MnPd3Ag4 [Immm], spins ferromagnetic by DFT (PBEsol) => volume 15.5 Å^3/atom